Calculated properties

- bare Ru(0001), Si atom (bonded to O and 3 C) of intact adsorbed SiMe3(OH), coverage 0.99 per nm²: PBEsol ΔSCF on r2SCAN+rVV10 geometries (remark: not checked against measurements; the hole is probably overscreened in this small cell) core-level Si 2p3/2 binding-energy shift (relative to Si bonded to O and 3 C in gaseous SiMe3(OH), after adding the adsorbate-free surface's work function) -0.23 eV
- NH$_{2}$/NH-terminated β-Si$_{3}$N$_{4}$(0001) with 6.0 NH$_{2}$ nm⁻² and 6.0 NH nm⁻², Si atom (in Cl4H2NSi2; bonded to 3 Cl and Si) of the adsorbed product of the step N-Si(SiCl3)Cl2* + NH3 → N-Si(SiCl3)Cl(NH2)* + HCl (earlier: Si2Cl6 binds at N-H and loses Cl as HCl; SiCl3 = trichlorosilyl), adsorbed at an areal density of 0.67/nm²: PBEsol ΔSCF on r2SCAN+rVV10 geometries (remark: not checked against measurements; the product may have lower forms) chemical shift ΔE$_{b}$ of the silicon 2p3/2 binding energy relative to silicon bonded to 3 chlorine atoms and to silicon in Si$_{2}$Cl$_{6}$ vapour -2.25 eV
- amorphous SiO2 with 4.1 OH per nm², Si atom (in C4H12NSi; bonded to 2 H and N, and to O of the surface) of the adsorbed product of the step O-H* + SiH2(NEt2)2 → O-SiH2(NEt2)* + HNEt2, coverage 0.69 per nm²: PBEsol ΔSCF on r2SCAN+rVV10 geometries (remark: not checked against measurements; one small patch, and a learned potential made the glass; the surface is metastable, as it has a lower form; the product may have lower forms) core-level Si 2p3/2 binding-energy shift (relative to Si bonded to 2 H and 2 N in gaseous SiH2(NEt2)2) 1.26 eV
- clean (0001)-oriented α-Al$_{2}$O$_{3}$ surface, Si atom (in C6H16NSi; bonded to 2 H and N, and to O of the surface) of reacted SiH3(NiPr2) (split into C6H16NSi (on Al and O) and H (on Al)), adsorbed at an areal density of 0.73/nm²: r2SCAN ΔSCF on r2SCAN+rVV10 geometries (remark: not checked against measurements; other products may be lower) Si 2p3/2 core-level shift with respect to gaseous SiH$_{3}$(NiPr$_{2}$) (its Si bound to 3 H and N) 0.66 eV, initial-state part of the Si 2p3/2 shift (relative to Si bonded to 3 H and N in gaseous SiH3(NiPr2)) 1.67 eV, final-state (screening) part of the Si 2p3/2 shift (relative to Si bonded to 3 H and N in gaseous SiH3(NiPr2)) -1.01 eV
- bare Mo(110) slab, Si atom (bonded to 4 O, and to Mo of the surface) of intact adsorbed Si(OEt)4, adsorbed at an areal density of 0.89/nm²: r2SCAN ΔSCF on r2SCAN+rVV10 geometries (remark: not checked against measurements; partly dissociated, with a bond stretched by over 18%) core-level Si 2p3/2 binding-energy shift (relative to Si bonded to 4 O in gaseous Si(OEt)4, after adding the adsorbate-free surface's work function) -1.30 eV, initial-state part of the Si 2p3/2 shift (relative to Si bonded to 4 O in gaseous Si(OEt)4, after adding the adsorbate-free surface's work function) 1.68 eV, final-state (screening) part of the Si 2p3/2 shift (relative to Si bonded to 4 O in gaseous Si(OEt)4, after adding the adsorbate-free surface's work function) -2.98 eV
- hydroxylated monoclinic HfO2(-111), with 2.3 terminal OH and 2.3 bridging OH per nm², Si atom (bonded to 3 Cl and Si) of intact adsorbed Si2Cl6, coverage 0.76 per nm²: HSE06 ΔSCF on r2SCAN+rVV10 geometries (remark: not checked against measurements; partly dissociated, with a bond stretched by over 18%; at best metastable, as a reacted form is lower) chemical shift ΔE$_{b}$ of the silicon 2p3/2 binding energy relative to silicon bonded to 3 chlorine atoms and to silicon in Si$_{2}$Cl$_{6}$ vapour -2.06 eV
- clean (110) surface of RuAl, Si atom (bonded to 3 C and Cl) of intact adsorbed SiMe3Cl, adsorbed at an areal density of 1.00/nm²: PBEsol ΔSCF on r2SCAN+rVV10 geometries (remark: not checked against measurements; at best metastable, as a reacted form is lower; the hole is probably overscreened in this small cell) work-function-corrected Si 2p3/2 BE shift (adsorbate-free surface Φ added) relative to Si bonded to 3 C and Cl in gas-phase TMSCl -0.76 eV
- uncovered (111) face of CoSi$_{2}$ with a terminal silicon–cobalt–silicon trilayer, Si atom (bonded to 2 H, and to Co and Si of the surface) of intact adsorbed SiH2, adsorbed at an areal density of 0.91/nm²: r2SCAN ΔSCF on r2SCAN+rVV10 geometries (remark: not checked against measurements) Si 2p3/2 binding energy shift relative to Si bonded to 2 H in gas-phase SiH$_{2}$, with the work function of the adsorbate-free surface added -3.75 eV, initial-state component of the Si 2p3/2 XPS chemical shift with respect to Si coordinated by 2 H in gaseous SiH$_{2}$, after addition of the adsorbate-free substrate's work function 0.49 eV, core-hole screening part of ΔE$_{B}$(Si 2p3/2) relative to Si coordinated by 2 H in SiH$_{2}$(g), with the adsorbate-free work function Φ added -4.24 eV
- clean (110) surface of NiAl, Si atom (in Cl5Si2; bonded to 2 Cl and Si, and to Ni of the surface) of reacted Si2Cl6 (split into Cl5Si2 (on Ni) and Cl (on Al and Ni)), adsorbed at an areal density of 1.08/nm²: PBEsol ΔSCF on r2SCAN+rVV10 geometries (remark: not checked against measurements; other products may be lower) Si 2p3/2 core-level shift relative to Si bonded to 3 Cl and one Si in gas-phase Si$_{2}$Cl$_{6}$ after adding the work function of the adsorbate-free surface -3.23 eV
- Si0.5Ge0.5(100)-(2×1), with one H on each dimer atom, Si atom (in F2Si; bonded to 2 F, and to Si and Ge of the surface) of reacted SiF2 (inserted into a surface Ge-Si bond), coverage 0.82 per nm²: PBEsol ΔSCF on r2SCAN+rVV10 geometries (remark: not checked against measurements; one random arrangement of the alloy; other products may be lower) E$_{B}$(Si 2p3/2) − E$_{B}$(Si 2p3/2 of Si bonded to 2 F in gas-phase SiF$_{2}$) -4.00 eV
- bare W(110) slab, Si atom (in SiH; bonded to H, and to 3 W of the surface; one of 2 alike) of reacted Si2H6 (split into 2 × SiH3 (on W)), adsorbed at an areal density of 0.88/nm²: RPBE ΔSCF on r2SCAN+rVV10 geometries (remark: not checked against measurements; other products may be lower) Si 2p3/2 core-level shift relative to Si bonded to 3 H and one Si in gas-phase Si$_{2}$H$_{6}$ after adding the work function of the adsorbate-free surface -2.08 eV
- bare Ir(111) slab, Si atom (in C2H6ClSi; bonded to 2 C and Cl, and to Ir of the surface) of reacted SiMe2Cl2 (split into C2H6ClSi (on Ir) and Cl (on Ir)), adsorbed at an areal density of 0.98/nm²: PBEsol ΔSCF on r2SCAN+rVV10 geometries (remark: not checked against measurements; other products may be lower) core-level Si 2p3/2 binding-energy shift (relative to Si bonded to 2 C and 2 Cl in gaseous SiMe2Cl2, after adding the adsorbate-free surface's work function) -2.31 eV
- bare Rh(111), Si atom (in SiH; bonded to H, and to 3 Rh of the surface) of reacted SiH2I2 (split into SiH (on Rh), H (on Rh) and 2 × I (on Rh)), coverage 1.01 per nm²: PBEsol ΔSCF on r2SCAN+rVV10 geometries (remark: not checked against measurements; other products may be lower) chemical shift of the silicon 2p3/2 binding energy relative to Si with 2 H and 2 I neighbours in SiH$_{2}$I$_{2}$ vapour, with the surface's pre-adsorption work function added -3.45 eV